DFT results

Formula, Space group, System, experiment, Theory, Remark, Result
Cs2SICl3Br2, Fmm2, -, -, HSE06 hybrid DFT, -, calculated minimum direct band gap 2.496 eV
ordered Bi2Se0.5Te2.5, R-3m, -, -, r2SCAN+rVV10, -, lattice parameter a 4.347 angstrom; c-axis lattice parameter 62.22 angstrom; density ρ 7.597 g/cc; mean distance to the closest neighbouring atom 3.077 angstrom; shortest center-to-vertex distance in the Se coordination polyhedron 3.103 angstrom; distance from Se to its farthest first-shell neighbor 3.103 angstrom
Sn2HgPbSe4, C2/m, -, -, DFT (PBEsol), -, avg. NN distance at the Hg site (6 neighbors) 2.921 angstrom
Cu6NbTi2, P6/mmm, -, -, optB88-vdW, doubtful: it includes the strain energy of another functional's geometry, formation energy per atom -0.1 eV per atom
WRu3, P4/mmm, -, -, DFT (PBEsol), -, "density of states within about 0.2 eV of the Fermi energy 0.966 states/eV per atom; Voigt–Reuss–Hill shear modulus 165.4 GPa; E_VRH 426.0 GPa; isotropically averaged Drude plasma energy 7.221 eV; bare in-plane plasma frequency ω_p,ab 7.766 eV; intraband plasma frequency ω_p (E ∥ c) 5.986 eV"
Zn2CaSi, R-3m, -, -, optB88-vdW, -, formation energy per atom -0.2 eV per atom
ThCr2Si2-type Rh2BaAs2, -, -, -, r2SCAN meta-GGA, -, density of states within about 0.2 eV of the Fermi energy 0.665 states/eV per atom
AlGaBeTe4, I-4, +0.8% biaxial strain in the (001) plane, -, HSE06 hybrid DFT, -, lowest Γ-point phonon frequency excluding acoustic modes (imaginary reported as negative) 72.87 cm⁻¹
Cd2Zn4SOTe4, C2, -, -, r2SCAN meta-GGA, -, cell volume per atom 25 Å³/atom
GaZn2AgBa, Imm2, at 2 GPa, -, r2SCAN+SOC, -, cell volume per atom 22 Å³/atom
Ga2Si2S3O3, P1, on the lattice of Al2Si2S3O3, -, HLE16, -, mean high-frequency relative permittivity 5.032; mean long-wavelength refractive index 2.243
ordered Hg0.75Zn0.25Se, R3m, -1% biaxial strain in the (11-20) plane, -, MACE-MPA-0 (machine-learned potential), without LO-TO splitting, highest-frequency Γ mode without LO–TO splitting 199 cm⁻¹
InTi2Hf3, Cmmm, at 3 GPa, -, HSE06 hybrid DFT, -, cell volume per atom 20 Å³/atom
clausthalite (lead selenide), -, -, zone-centre TO phonon = 5.5 meV (rock-salt), DFT-LDA, without LO-TO splitting, highest-frequency Γ mode without LO–TO splitting 57 cm⁻¹
YMo2B6, P6/mmm, on the lattice of YNb2B6, -, OFR2, -, density of states within about 0.2 eV of the Fermi energy 0.522 states/eV per atom
WVN2, Pmm2, -, -, r2SCAN meta-GGA, -, density of states within about 0.2 eV of the Fermi energy 0.465 states/eV per atom; average v_F 3.955 10⁵ m/s; Voigt–Reuss–Hill shear modulus 239.5 GPa; E_VRH 591.5 GPa; VRH Poisson's ratio 0.235; polycrystalline longitudinal sound velocity 7.732 km s⁻¹
Ba2FrF5, I4/mmm, -, -, r2SCAN+SOC, -, electron band mass 0.46 m0
CuAuBa2, R3m, +1.2% uniaxial strain along [1-100], -, r2SCAN meta-GGA, -, average lateral strain -0.351 %
Zn2PdRh, P4/mmm, -, -, MS-B86bl, -, density of states within about 0.2 eV of the Fermi energy 0.243 states/eV per atom
Ca4Au4Bi3As, Imm2, -, -, r2SCAN meta-GGA, -, density ρ 8.928 g/cc; mean distance to the closest neighbouring atom 2.856 angstrom; lattice parameter a 4.667 angstrom; length of lattice vector b 16.01 angstrom; c-axis lattice parameter 8.214 angstrom; avg. NN distance at the Bi site (3 neighbors) 2.826 angstrom
gahnite (zinc aluminate), -, -, "density = 4.55 g/cm³ (gahnite, given as specific gravity), a = 8.086 Å (spinel, X-ray diffraction)", r2SCAN meta-GGA, -, density ρ 4.619 g/cc; mean distance to the closest neighbouring atom 1.917 angstrom; lattice parameter a 8.079 angstrom; average distance from Al to its 6 nearest neighbors 1.912 angstrom
Cd4Hg2S3Se3, P3m1, -, -, Stillinger-Weber (force field), -, elastic modulus C44 27.40 GPa; VRH Poisson's ratio 0.280; polycrystalline longitudinal sound velocity 3.988 km s⁻¹; transverse elastic wave velocity in the polycrystal 2.206 km s⁻¹; Debye temperature from elastic constants 246.0 K
Ni2CoPtSi2, P4mm, -, -, HSE06 hybrid DFT, -, bulk modulus K 230 GPa
AlBNP, Pmm2, -, -, PET-MAD-S 1.6 (machine-learned potential), doubtful: it relaxed to a cell whose proportions differ from the given one's by over 8%, cell volume per atom 11 Å³/atom
CsKRb2Li4Te4, I4mm, +0.75% biaxial strain in the (001) plane, -, DFT (PBEsol), -, lowest Γ-point phonon frequency excluding acoustic modes (imaginary reported as negative) 53.13 cm⁻¹; mean high-frequency relative permittivity 4.658; mean long-wavelength refractive index 2.158; optical anisotropy Δn (n_e − n_o) -0.090
Cu3Au-type Ni3Mn, -, -1.6% biaxial strain in the (001) plane, -, MACE-MPA-0 (machine-learned potential), without LO-TO splitting, highest-frequency Γ mode without LO–TO splitting 275 cm⁻¹
Sc3Si, Pm-3m, -, -, HSE06 hybrid DFT, -, density of states within about 0.2 eV of the Fermi energy 1.521 states/eV per atom; average v_F 2.801 10⁵ m/s
Ru2GeAl, P4/mmm, -, -, PET-OMat-S (machine-learned potential), without LO-TO splitting, highest-frequency Γ mode without LO–TO splitting 320 cm⁻¹
CsGeSe3, P-1, on the lattice of CsSnSe3, -, DFT (PBEsol), without LO-TO splitting, highest-frequency Γ mode without LO–TO splitting 292 cm⁻¹
K3RbBeAs2, R3m, -, -, r2SCAN0, -, calculated band gap E_g 2.4 eV
HgZr5, P4/mmm, -, -, MACE-MPA-0 (machine-learned potential), -, formation energy per atom -0.1 eV per atom
ScY2CdC, P4/mmm, -, -, OFR2, -, density of states within about 0.2 eV of the Fermi energy 0.807 states/eV per atom